potassium lutetium selenide (KLuSe2) [P-3m1, no. 164] | PET-OMAD-S (machine-learned potential) | formation energy -1.6 eV atom⁻¹